Within PBE0-D3(BJ)//ωB97X-D3(BJ), the gas-phase dissociative electron attachment e⁻ + GeMe4 → GeMe3⁻ + CH3 (remark: not checked against measurements) is found to have a thermochemical threshold Eth(0 K) of 2.24 eV. AlCl⁻ formation through loss of neutral SiH₃O in DEA to gaseous AlCl(OSiH₃) was studied in PBE0-D3(BJ)//ωB97X-D3(BJ) (remark: not checked against measurements), where its thermochemical threshold Eth(0 K) equals 3.38 eV. Within B2GP-PLYP-D3(BJ)//ωB97X-D3(BJ), ion-pair production in the gas phase (e + CoHCl₂ → CoCl₂⁺ + H⁻ + e) (remark: not checked against measurements; spin-contaminated) is found to have a thermochemical threshold Eth(0 K) of 10.95 eV. Within PBE0-D3(BJ)//ωB97X-D3(BJ), ion-pair production in the gas phase (e + Mo(PF₃)₂ → Mo(PF₃)⁺ + PF₃⁻ + e) (remark: not checked against measurements; a ground state's spin is unsure) is found to have a thermochemical threshold Eth(0 K) of 7.99 eV. Within r²SCAN-D4//ωB97X-D3(BJ), electron-impact cracking of GeF(NH₂) gas to GeF⁺ + NH₂ + 2e⁻ (remark: not checked against measurements) is found to have a thermochemical threshold Eth(0 K) of 11.40 eV. Within B2GP-PLYP-D3(BJ)//ωB97X-D3(BJ), the gas-phase ion-pair formation e⁻ + ZnClBr → ZnBr⁺ + Cl⁻ + e⁻ (remark: not checked against measurements) is found to have a thermochemical threshold Eth(0 K) of 9.44 eV. Within r²SCAN-D4//ωB97X-D3(BJ), the gas-phase dissociative electron attachment e⁻ + HfF3(NMe2) → HfF3⁻ + NMe2 (remark: not checked against measurements) is found to have a thermochemical threshold Eth(0 K) of 2.88 eV. the gas-phase ion-pair formation e⁻ + InMe(OAc) → InMe⁺ + OAc⁻ + e⁻ was studied in CCSD(T)//ωB97X-D3(BJ) (remark: not checked against measurements), where its thermochemical threshold Eth(0 K) equals 7.10 eV. dissociative electron attachment to gas-phase Ru(PF₃)₄ forming PF₃⁻ and Ru(PF₃)₃ was studied in B2GP-PLYP-D3(BJ)//ωB97X-D3(BJ) (remark: not checked against measurements; a ground state's spin is unsure), where its thermochemical threshold Eth(0 K) equals 2.36 eV. the gas-phase ion-pair formation e⁻ + FeBr(CO)3 → Fe(CO)3⁺ + Br⁻ + e⁻ was studied in ωB97M-V//ωB97X-D3(BJ) (remark: not checked against measurements; far from the other functionals; a ground state's spin is unsure), where its thermochemical threshold Eth(0 K) equals 6.46 eV. the gas-phase dissociative electron attachment e⁻ + IrCp(CO)(NH3) → Ir(CO)(NH3)⁻ + Cp was studied in r²SCAN-D4//ωB97X-D3(BJ) (remark: not checked against measurements), where its thermochemical threshold Eth(0 K) equals 2.24 eV. Within ωB97M-V//ωB97X-D3(BJ), the gas-phase dissociative ionization e⁻ + Hmmp → CH3OCH2C(CH3)OH⁺ + CH3 + 2 e⁻ (parent molecule: 1-methoxy-2-methyl-2-propanol) is found to have a thermochemical threshold Eth(0 K) of 9.48 eV. the gas-phase dissociative electron attachment e⁻ + TaHCl4 → TaHCl3 + Cl⁻ was studied in ωB97M-V//ωB97X-D3(BJ) (remark: not checked against measurements), where its thermochemical threshold Eth(0 K) equals 0.29 eV. the gas-phase dissociative ionization e⁻ + SiF2(NEtMe) → SiF(NEtMe) + F⁺ + 2 e⁻ was studied in r²SCAN-D4//ωB97X-D3(BJ) (remark: not checked against measurements), where its thermochemical threshold Eth(0 K) equals 22.24 eV. Within B2GP-PLYP-D3(BJ)//ωB97X-D3(BJ), the reaction InF(OH)(g) + e⁻ → InF(g) + OH⁺(g) + 2e⁻ (remark: not checked against measurements) is found to have a thermochemical threshold Eth(0 K) of 14.36 eV. Within PBE0-D3(BJ)//ωB97X-D3(BJ), the gas-phase dissociative ionization e⁻ + pyrrolidine → C4H8N⁺ (SMILES [CH]1CCCN1) + H + 2 e⁻ is found to have a thermochemical threshold Eth(0 K) of 8.96 eV. Within PBE0-D3(BJ)//ωB97X-D3(BJ), the gas-phase dissociative ionization e⁻ + MoCl3(OtBu) → MoCl3 + OtBu⁺ (rearranged) + 2 e⁻ (remark: not checked against measurements) is found to have a thermochemical threshold Eth(0 K) of 9.31 eV. Within ωB97M-V//ωB97X-D3(BJ), Hf–Cl bond cleavage on electron attachment to gas-phase HfCl giving Cl⁻ and neutral Hf (remark: not checked against measurements; an atom's spin-orbit lowering may be too small) is found to have a thermochemical threshold Eth(0 K) of 1.49 eV. the gas-phase ion-pair formation e⁻ + hfac → CF3C(O)CHCO⁻ + CF3⁺ + e⁻ (parent molecule: the neutral radical of the hexafluoroacetylacetonato ligand) was studied in r²SCAN-D4//ωB97X-D3(BJ) (remark: not checked against measurements), where its thermochemical threshold Eth(0 K) equals 8.62 eV. Within PBE0-D3(BJ)//ωB97X-D3(BJ), the gas-phase dissociative electron attachment e⁻ + IrS → Ir + S⁻ (remark: not checked against measurements; includes a large, rough spin-orbit shift) is found to have a thermochemical threshold Eth(0 K) of 2.14 eV. dissociative electron attachment to gas-phase SiClBrI yielding SiClBr⁻ + I was studied in r²SCAN-D4//ωB97X-D3(BJ) (remark: not checked against measurements), where its thermochemical threshold Eth(0 K) equals 0.24 eV. ion-pair production in the gas phase (e + Cr(OH)₂ → Cr(OH)⁺ + OH⁻ + e) was studied in B2GP-PLYP-D3(BJ)//ωB97X-D3(BJ) (remark: not checked against measurements), where its thermochemical threshold Eth(0 K) equals 9.91 eV. Within PBE0-D3(BJ)//ωB97X-D3(BJ), the gas-phase dissociative electron attachment e⁻ + TeMeBr → TeMe⁻ + Br (remark: not checked against measurements) is found to have a thermochemical threshold Eth(0 K) of 0.60 eV. the gas-phase dissociative ionization e⁻ + Me2S → CH3SCH2 + H⁺ + 2 e⁻ (parent molecule: dimethyl sulfide) was studied in r²SCAN-D4//ωB97X-D3(BJ) (remark: not checked against measurements), where its thermochemical threshold Eth(0 K) equals 17.34 eV. Within ωB97M-V//ωB97X-D3(BJ), ion-pair production in the gas phase (e + CF₃CF₂CHF₂ → CHF₂CFCF₃⁺ + F⁻ + e) (parent molecule: 1,1,1,2,2,3,3-heptafluoropropane) (remark: not checked against measurements) is found to have a thermochemical threshold Eth(0 K) of 11.29 eV. the gas-phase dissociative ionization e⁻ + C3F6 → CF3CFCF + F⁺ + 2 e⁻ (parent molecule: hexafluoropropene) was studied in ωB97M-V//ωB97X-D3(BJ), where its thermochemical threshold Eth(0 K) equals 22.92 eV. the gas-phase electron-impact dissociative ionization e + ZnI₂ → ZnI⁺ + I + 2e was studied in PBE0-D3(BJ)//ωB97X-D3(BJ) (remark: not checked against measurements), where its thermochemical threshold Eth(0 K) equals 11.52 eV. Within B2GP-PLYP-D3(BJ)//ωB97X-D3(BJ), the gas-phase dissociative electron attachment e⁻ + RuH(CO) → Ru(CO) + H⁻ (remark: not checked against measurements) is found to have a thermochemical threshold Eth(0 K) of 2.22 eV. Within CCSD(T)//ωB97X-D3(BJ), the gas-phase electron-impact dissociative ionization HNiPr₂ + e⁻ → H⁺ + (CH₃)₂CHNHCH(CH₂)CH₃ + 2e⁻ (parent molecule: diisopropylamine) is found to have a thermochemical threshold Eth(0 K) of 17.92 eV. Within r²SCAN-D4//ωB97X-D3(BJ), the gas-phase dissociative electron attachment e⁻ + Hguan → (CH3)2NC(NH)NCH(CH3)2⁻ + iPr (parent molecule: N,N'-diisopropyl-N'',N''-dimethylguanidine) (remark: not checked against measurements) is found to have a thermochemical threshold Eth(0 K) of 0.96 eV. the gas-phase dissociative electron attachment e⁻ + Ti(OMe)3(SMe) → Ti(OMe)2(SMe)⁻ + OCH3 was studied in PBE0-D3(BJ)//ωB97X-D3(BJ) (remark: not checked against measurements), where its thermochemical threshold Eth(0 K) equals 3.39 eV. the gas-phase dissociative electron attachment e⁻ + NMe3 → NMe2 + CH3⁻ (parent molecule: trimethylamine) was studied in r²SCAN-D4//ωB97X-D3(BJ) (remark: not checked against measurements), where its thermochemical threshold Eth(0 K) equals 3.02 eV.